Simulation summary

When a substitutional Nb impurity at the Ta site in TaHf2S4Te2 (P3m1, #156) (substitution level 1/4) is calculated with rVV10, the a-axis lattice constant is 3.676 Å, the cell parameter along the c axis is 18.74 Å, the mean distance between the dopant and its 3 nearest neighbours is 2.551 Å and the change in cell volume per atom is 0.091 %.